Calculated properties

Within r2SCAN+rVV10, TlAgI2 in I4/mcm is found to have a vibrational free energy (50 K) of 8 meV/atom, a vibrational free energy (100 K) of -6 meV/atom, a vibrational free energy (200 K) of -49 meV/atom, a vibrational free energy (298 K) of -104 meV/atom, a vibrational free energy (600 K) of -318 meV/atom and a vibrational free energy (1000 K) of -662 meV/atom.
BaCaCo2F8 in #2 was studied in r2SCAN+U, where its vibrational free energy (50 K) equals 44 meV/atom, its vibrational free energy (100 K) equals 41 meV/atom, its vibrational free energy (200 K) equals 27 meV/atom, its vibrational free energy (298 K) equals 4 meV/atom, its vibrational free energy (600 K) equals -109 meV/atom and its vibrational free energy (1000 K) equals -317 meV/atom.
nickel gallium sulfide in #164 was studied in r2SCAN+rVV10, where its vibrational free energy (50 K) equals 43 meV/atom, its vibrational free energy (100 K) equals 41 meV/atom, its vibrational free energy (200 K) equals 27 meV/atom, its vibrational free energy (298 K) equals 4 meV/atom, its vibrational free energy (600 K) equals -108 meV/atom and its vibrational free energy (1000 K) equals -315 meV/atom.
Within DFT (r2SCAN), olivine-type LiMgAsO4 is found to have a vibrational free energy (50 K) of 76 meV/atom, a vibrational free energy (100 K) of 75 meV/atom, a vibrational free energy (200 K) of 68 meV/atom, a vibrational free energy (298 K) of 54 meV/atom, a vibrational free energy (600 K) of -23 meV/atom and a vibrational free energy (1000 K) of -179 meV/atom.
Within DFT (r2SCAN), Cu2(PO4)(OH) in P21/c is found to have a vibrational free energy (50 K) of 107 meV/atom, a vibrational free energy (100 K) of 106 meV/atom, a vibrational free energy (200 K) of 97 meV/atom, a vibrational free energy (298 K) of 83 meV/atom, a vibrational free energy (600 K) of 8 meV/atom and a vibrational free energy (1000 K) of -143 meV/atom.
Within DFT (r2SCAN), Zr3Ni4Sb2As2 in #121 is found to have a vibrational free energy (50 K) of 33 meV/atom, a vibrational free energy (100 K) of 30 meV/atom, a vibrational free energy (200 K) of 13 meV/atom, a vibrational free energy (298 K) of -14 meV/atom, a vibrational free energy (600 K) of -140 meV/atom and a vibrational free energy (1000 K) of -367 meV/atom.
LiFeSi2O6 in P21/c was studied in r2SCAN+U, where its vibrational free energy (50 K) equals 90 meV/atom, its vibrational free energy (100 K) equals 89 meV/atom, its vibrational free energy (200 K) equals 83 meV/atom, its vibrational free energy (298 K) equals 71 meV/atom, its vibrational free energy (600 K) equals 4 meV/atom and its vibrational free energy (1000 K) equals -138 meV/atom.
magnesium manganite in #74 was studied in r2SCAN+U, where its vibrational free energy (50 K) equals 72 meV/atom, its vibrational free energy (100 K) equals 72 meV/atom, its vibrational free energy (200 K) equals 66 meV/atom, its vibrational free energy (298 K) equals 53 meV/atom, its vibrational free energy (600 K) equals -20 meV/atom and its vibrational free energy (1000 K) equals -173 meV/atom.